1. tetragonal Ba2InWO6 (I4/mmm): r2SCAN+U calculated smallest direct gap 1.47 eV, calculated band gap with SOC 1.44 eV
2. trigonal KLiReF6 (P-31c): DFT-HSE06 calculated smallest direct gap 5.57 eV